Calculated properties

Calculations on a Zn atom (bonded to 5 O; 2.95 Å from the defect) at interstitial H (charge -1; as a hydroxyl; nearest metals In at 2.6 Å, In at 2.8 Å, Zn at 2.8 Å, In at 2.9 Å and Zn at 3.0 Å) in amorphous In-Ga-Zn oxide (In:Ga:Zn = 4:2:3) with DFT-r2SCAN (remark: not checked against measurements; a learned potential made the glass; it may ionize in a larger cell; metals trap two of the electrons, and in HSE06 such forms are almost never as stable as charge +1; without the cell's charged background, about 0.2 eV higher per unit of positive charge; with the core hole its sign may differ) yield an initial-state Zn 1s binding-energy shift (relative to its element's mean in the defect-free film) of -0.15 eV and an initial-state Zn 1s binding-energy shift (relative to the same atom without the defect) of -0.05 eV.

With ωB97M-V/SMD//B3LYP-D4 with 12 explicit outer waters and a learned potential's vibrations, we obtain for the aqueous conversion of [Pb(C2H3N3)(H2O)5]²⁺ (pentagonal pyramidal, singlet, ligand bound by 1 ring N, protonated at ring N) to [Pb(C2H3N3)(H2O)4]²⁺ (square pyramidal, singlet, ligand bound by 1 ring N, protonated at ring N) (balanced by liquid water; ligand, in any protonation state: 1,2,4-triazole) (remark: not checked against measurements; unsure by about 10 kJ/mol) a standard Gibbs energy change at 25 °C of 9.0 kJ/mol.

Calculations on a pair made of the hydrogen interstitial and a fluorine-on-sulfur substitution (H_i–F_S) in 2H-MoS2 (space group No. 194) (2H polytype, at the measured lattice, charge 0) with DFT-r2SCAN yield a Bader charge of Mo (one atom 2.3 Å from the defect's centre, the lower in value of 2 sorts there) of 1.18 e, a Bader charge of Mo (mean over 2 atoms 2.3 Å from the defect's centre, the higher in value of 2 sorts there) of 1.37 e, a Bader charge of S (one atom 2.8 Å from the defect's centre) of -0.68 e, a Bader charge of S (mean over 2 atoms 3.0 Å from the defect's centre) of -0.61 e, a Bader charge of S (mean over 2 atoms 3.1 Å from the defect's centre) of -0.64 e and a Bader charge of S (mean over 2 atoms 3.4 Å from the defect's centre) of -0.59 e.

With PBEsol ΔSCF on r2SCAN+rVV10 geometries, we obtain for a surface Si atom (bonded to 3 Co and 2 Si, and to N of the adsorbate; level with the adsorbate-free surface's top heavy atom; one of 2 alike) beside reacted Sn(NMe2)4 (split into C6H18N3Sn (on Co and Si) and C2H6N (on Si)) on clean Si-Co-Si trilayer-terminated CoSi2(111) (coverage 0.91 per nm²) (remark: its lab check passed, but had no case like this; other products may be lower) a core-level Si 2p3/2 binding energy (from the Fermi level, calibrated to one measured line) of 99.59 eV and a core-level Si 2p3/2 binding-energy shift (relative to the substrate's own line) of 0.02 eV.

Calculations on the gas-phase dissociative ionization e⁻ + Ta(NtBu)(OH)2 → Ta(OH)2⁺ + NtBu + 2 e⁻ with ωB97M-V//ωB97X-D3(BJ) (remark: not checked against measurements; a ground state's spin is unsure) yield a thermochemical threshold energy at 0 K of 12.65 eV.

Calculations on Ru(0001) with adsorbed cyclo-CCH(O)CH2CH2CCHCH2CH with rev-vdW-DF2 (remark: this method missed its lab check) yield a formation energy (against H2O(g), CH4(g) and H2(g)) of 7.06 eV.

With r2SCAN+rVV10, we obtain for the reaction Si-O + H2O → Si-OH + H-O of one molecule with one Si-O bond in Si42C10O64 model of amorphous silicon oxycarbide containing 9 at.% carbon and no hydrogen (at one 1.63 Å bond picked as typical, with the attacked Si bonded to 4 O, and the leaving O to 2 Si at an angle of 134° to the bond) (remark: barely checked against measurements; the glass is a bond-switching model; probably about 0.2 eV too low, to judge by coupled cluster on molecules; the attacked bond doesn't fully break) a transition-state energy (relative to the free gas and the empty glass) of 1.24 eV and an activation barrier (from the molecule's lowest state beside the bond) of 1.44 eV.

Calculations on a Ga atom (bonded to 5 O; 3.61 Å from the defect) at interstitial H (charge +1; as a hydroxyl; nearest metals Ga at 2.4 Å, In at 2.4 Å, Ga at 2.6 Å, Ga at 2.6 Å and In at 2.8 Å) in amorphous oxide of In and Ga in the atomic ratio 2:1 with LAK on r2SCAN geometries (remark: such values missed their lab check; a learned potential made the glass; includes a lasting rearrangement of the glass; the sign means little, as η is near 1) yield a quadrupole coupling C_Q of ⁷¹Ga of -13.2 MHz.